DFT-PBEsol run on Li2CoRhO4 (R-3m, no. 166) finished: wavenumber of the strongest IR band = 487 cm^-1, integrated intensity of the strongest infrared band = 1437 km/mol per formula unit, total integrated infrared absorption intensity per unit volume = 71.46 km/mol per Å³, strongest IR peak intensity normalized to the sum of all IR intensities = 29 %, maximum zone-center phonon frequency without the nonanalytic correction = 573 cm^-1
r2SCAN+rVV10 run on CsLiHfSe3 (Cmcm, no. 63) finished: wavenumber of the strongest IR band = 87 cm^-1, integrated intensity of the strongest infrared band = 627 km/mol per formula unit, total integrated infrared absorption intensity per unit volume = 10.79 km/mol per Å³, strongest IR peak intensity normalized to the sum of all IR intensities = 36 %, maximum zone-center phonon frequency without the nonanalytic correction = 457 cm^-1
DFT-r2SCAN run on AgTaO3 (R-3c, no. 167) finished: wavenumber of the strongest IR band = 44 cm^-1, integrated intensity of the strongest infrared band = 2152 km/mol per formula unit, total integrated infrared absorption intensity per unit volume = 162.19 km/mol per Å³, strongest IR peak intensity normalized to the sum of all IR intensities = 22 %, maximum zone-center phonon frequency without the nonanalytic correction = 927 cm^-1